DFT results

- Bi4MnFe3O12 (P1): r2SCAN+U avg. Bader charge (Bi) 1.94 e, avg. Bader charge (Mn) 1.83 e, avg. Bader charge (Fe) 1.89 e, avg. Bader charge (O) -1.27 e
- ScHBrCl (P63mc): r2SCAN+rVV10 avg. Bader charge (Sc) 1.87 e, avg. Bader charge (H) -0.58 e, avg. Bader charge (Br) -0.60 e, avg. Bader charge (Cl) -0.69 e
- LaAg(SeO4)2 (P-3m1): DFT (r2SCAN) avg. Bader charge (Ag) 0.76 e, avg. Bader charge (La) 2.33 e, avg. Bader charge (Se) 3.02 e, avg. Bader charge (O) -1.14 e
- Ho2Rh3Ge5 (Ibam): DFT (r2SCAN) avg. Bader charge (Ho) 1.67 e, avg. Bader charge (Rh) -0.89 e, avg. Bader charge (Ge) -0.14 e
- ordered Hf0.5Zr0.5IrSb (Pm): DFT (r2SCAN) avg. Bader charge (Hf) 1.77 e, avg. Bader charge (Zr) 1.71 e, avg. Bader charge (Ir) -1.73 e, avg. Bader charge (Sb) -0.01 e
- Y4Ni2Pd (I-42d): DFT (r2SCAN) avg. Bader charge (Y) 1.49 e, avg. Bader charge (Ni) -1.98 e, avg. Bader charge (Pd) -2.01 e
- YZrRh2 (P4/mmm): DFT (r2SCAN) avg. Bader charge (Y) 1.61 e, avg. Bader charge (Zr) 1.56 e, avg. Bader charge (Rh) -1.59 e
- ordered Sr0.5Ca0.5YTe2 (P2/m): r2SCAN+rVV10 avg. Bader charge (Sr) 1.39 e, avg. Bader charge (Ca) 1.42 e, avg. Bader charge (Y) 1.70 e, avg. Bader charge (Te) -1.55 e
- yttrium hexacyanocobaltate(III) (P63/mmc): DFT (r2SCAN) avg. Bader charge (Y) 2.36 e, avg. Bader charge (Co) 1.02 e, avg. Bader charge (C) 0.95 e, avg. Bader charge (N) -1.51 e
- Mg3Rh2 (I4/mmm): DFT (r2SCAN) avg. Bader charge (Mg) 1.52 e, avg. Bader charge (Rh) -2.28 e
- Y2TiNi3Ge4 (P-4m2): DFT (r2SCAN) avg. Bader charge (Y) 1.73 e, avg. Bader charge (Ti) 1.29 e, avg. Bader charge (Ni) -0.62 e, avg. Bader charge (Ge) -0.73 e
- SrSbF7 (P-1): DFT (r2SCAN) avg. Bader charge (Sr) 1.76 e, avg. Bader charge (Sb) 3.42 e, avg. Bader charge (F) -0.74 e
- RbAuS (Cmcm): r2SCAN+rVV10 avg. Bader charge (Rb) 0.81 e, avg. Bader charge (Au) -0.06 e, avg. Bader charge (S) -0.76 e
- CaZnSi2 (Cmcm): DFT (r2SCAN) avg. Bader charge (Ca) 1.39 e, avg. Bader charge (Zn) -0.13 e, avg. Bader charge (Si) -0.63 e
- Ti4GeAs7 (Pm): DFT (r2SCAN) avg. Bader charge (Ti) 1.44 e, avg. Bader charge (Ge) -0.27 e, avg. Bader charge (As) -0.78 e
- ZrBrCl2 (Amm2): r2SCAN+rVV10 avg. Bader charge (Zr) 1.94 e, avg. Bader charge (Br) -0.59 e, avg. Bader charge (Cl) -0.68 e
- CaRh6Sb4 (P-6m2): DFT (r2SCAN) avg. Bader charge (Ca) 1.41 e, avg. Bader charge (Rh) -0.46 e, avg. Bader charge (Sb) 0.34 e
- Pd5AuAs (P4/mmm): DFT (r2SCAN) avg. Bader charge (Pd) -0.01 e, avg. Bader charge (Au) -0.22 e, avg. Bader charge (As) 0.29 e
- VB3 (Amm2): DFT (r2SCAN) avg. Bader charge (V) 1.32 e, avg. Bader charge (B) -0.44 e
- NbCoPt2 (Pmmn): DFT (r2SCAN) avg. Bader charge (Nb) 1.59 e, avg. Bader charge (Co) 0.24 e, avg. Bader charge (Pt) -0.91 e
- As8Te3 (R-3m): r2SCAN+rVV10 avg. Bader charge (As) 0.04 e, avg. Bader charge (Te) -0.10 e
- La2FeCoGe2C (Cm): DFT (r2SCAN) avg. Bader charge (La) 1.54 e, avg. Bader charge (Fe) 0.16 e, avg. Bader charge (Co) -0.08 e, avg. Bader charge (Ge) -0.91 e, avg. Bader charge (C) -1.35 e
- La6Zn7 (R-3m): DFT (r2SCAN) avg. Bader charge (La) 0.75 e, avg. Bader charge (Zn) -0.65 e
- AgGaAt4 (I-4): r2SCAN+rVV10 avg. Bader charge (Ag) 0.23 e, avg. Bader charge (Ga) 0.82 e, avg. Bader charge (At) -0.26 e
- Au2PdIn (F-43m): DFT (r2SCAN) avg. Bader charge (Au) -0.32 e, avg. Bader charge (Pd) -0.24 e, avg. Bader charge (In) 0.88 e
- LaMnAlGe2 (I-4m2): DFT (r2SCAN) avg. Bader charge (La) 1.42 e, avg. Bader charge (Mn) 0.40 e, avg. Bader charge (Al) 1.47 e, avg. Bader charge (Ge) -1.65 e
- LaCrAs2 (R-3m): DFT (r2SCAN) avg. Bader charge (La) 1.58 e, avg. Bader charge (Cr) 1.00 e, avg. Bader charge (As) -1.29 e
- V2MoB4 (Immm): DFT (r2SCAN) avg. Bader charge (V) 1.11 e, avg. Bader charge (Mo) 1.03 e, avg. Bader charge (B) -0.81 e
- Ba3Pt7In2 (R-3m): DFT (r2SCAN) avg. Bader charge (Ba) 1.27 e, avg. Bader charge (Pt) -0.73 e, avg. Bader charge (In) 0.66 e
- TbCoGa (Pnma): DFT (r2SCAN) avg. Bader charge (Tb) 1.38 e, avg. Bader charge (Co) -0.89 e, avg. Bader charge (Ga) -0.49 e
- Y2PdZn4Ga3 (P-4m2): DFT (r2SCAN) avg. Bader charge (Y) 1.70 e, avg. Bader charge (Pd) -0.88 e, avg. Bader charge (Zn) -0.25 e, avg. Bader charge (Ga) -0.51 e
- PdPtAu (C2/m): DFT (r2SCAN) avg. Bader charge (Pd) 0.12 e, avg. Bader charge (Pt) -0.09 e, avg. Bader charge (Au) -0.03 e